Calculated properties

Crystal & Symmetry & System & Theory & Remark & Result \\
\hline
Co on the Al site at the coincidence interface between NiAl(110) and Si-terminated 3C-SiC(111) & - & substituting at the most open Al lattice site, areal density one solute per 1.16 nm², 10:14 cell matching, rotation angle 10.9°, SiC in-plane strains of 1.4% and -0.6% & r2SCAN & not checked against measurements; an idealized interface, with no sites tried inside the SiC & segregation energy from a substitutional site in bulk NiAl (negative if bound) -0.21 eV \\
θ-aluminum oxide & - & $\mathrm{Hf_{Al}}$-$\mathrm{F_{O}}$ associate, charge -1, spin 1/2, on the O site with 3 Al at a mean 1.83 Å and the Al site with 6 O at a mean 1.93 Å, about C1 symmetry, nucleus: O with 3 Al at 1.79 to 2.03 Å and 1 Hf at 2.19 Å, 2.19 Å from the atom with the most spin & r2SCAN on HSE06 geometries & in a test radical the isotropic part was over 25% off the all-electron value & isotropic ¹⁷O hyperfine coupling a -24.5 MHz; axial ¹⁷O hyperfine coupling b (A∥ = a + 2b) -6.64 MHz \\
monoclinic zirconium dioxide & P2$_{1}$/c & $\mathrm{N_{O}}$-$\mathrm{F_{O}}$ associate, charge -1, spin 1/2, on the O site with 4 Zr at a mean 2.21 Å and the O site with 3 Zr at a mean 2.09 Å, about C1 symmetry, nucleus: Zr with 7 O at 2.05 to 2.30 Å, 3.3 Å from the atom with the most spin & DD-PBE0 on HSE06 geometries & hardly checked against measurements for such a metal; much of the isotropic part may be the PAW potential's error; the isotropic part is numerically unsure by about 3 MHz; the orbital term is left out, and may be large; the isotropic part lacks core polarization & isotropic ⁹¹Zr hyperfine coupling a 13.1 MHz \\
gas-phase dissociative ionization e⁻ + HfH(NMe2)2 → Hf(NMe2)2⁺ + H + 2 e⁻ & - & - & CCSD(T)//ωB97X-D3(BJ) & not checked against measurements & thermochemical threshold energy at 0 K 8.77 eV \\
clean 4H-SiC (11$\bar{2}$0) & - & surface Si atom (bonded to 3 C, and to O of the adsorbate; level with the adsorbate-free surface's top heavy atom) beside reacted MeOH (split into CH3O (on Si) and H (on C)), at a coverage of 0.93/nm² & PBEsol ΔSCF on r2SCAN+rVV10 geometries & other products may be lower & core-level Si 2p3/2 binding energy (from the vacuum level of the adsorbate-free surface, calibrated to one measured line) 105.37 eV; core-level Si 2p3/2 binding-energy shift (relative to the substrate's own line) -0.20 eV \\
hydroxylated anatase TiO$_{2}$ (001) facet with 4.7 singly coordinated OH groups per nm² & - & O atom (in C11H19O2Ti; bonded to H and Ti, and to Ti of the surface) of the adsorbed product of the step O-Ti(C5Me5)(OMe)2* + H2O → O-Ti(C5Me5)(OH)(OMe)* + MeOH (earlier: Ti(C5Me5)(OMe)3 binds at O-H and loses OMe as MeOH), at a coverage of 0.78/nm² & r2SCAN ΔSCF on r2SCAN+rVV10 geometries & not checked against measurements; the real surface's full reconstruction is left out; the product may have lower forms & core-level O 1s binding-energy shift (relative to O bonded to 2 H in gaseous H2O) -2.34 eV; initial-state part of the O 1s shift (relative to O bonded to 2 H in gaseous H2O) 1.36 eV; final-state (screening) part of the O 1s shift (relative to O bonded to 2 H in gaseous H2O) -3.70 eV \\
bare TiN(100) & - & Cl atom (bonded to Ti of the surface) of reacted SiMe2Cl2 (split into C2H6ClSi (on Ti) and Cl (on Ti)), coverage 0.86 per nm² & PBEsol ΔSCF on r2SCAN+rVV10 geometries & not checked against measurements; other products may be lower & core-level Cl 2p3/2 binding-energy shift (relative to Cl bonded to Si in gaseous SiMe2Cl2, after adding the adsorbate-free surface's work function) -4.88 eV \\
Mg single atom on defective free-standing 1H-MoTe$_{2}$ monolayer with one missing Mo atom & - & - & r2SCAN+rVV10 & not checked against measurements; leaving the opening costs more & barrier to pass through the sheet from where it lands 0.00 eV \\